Computed values

Calculations on In2AlNAs2 in P3m1 with r2SCAN meta-GGA yield a density of states within about 0.2 eV of the Fermi energy of 0.100 states/eV per atom.
Calculations on the (001) surface of SrIn2Bi in Pmmn (15.2 Å film) with MS0 yield a density of states within about 0.2 eV of the Fermi energy of 0.388 states/eV per atom.
Calculations on the (110) surface of MnCu3Al4 in P4/mmm (10.3 Å film) with DFT-LDA (remark: doubtful) yield a density of states within about 0.2 eV of the Fermi energy of 0.296 states/eV per atom.
With r²SCAN+SOC, we obtain for the (010) surface of Ca2YAu3 in Cmmm (22.8 Å film) a density of states within about 0.2 eV of the Fermi energy of 0.568 states/eV per atom.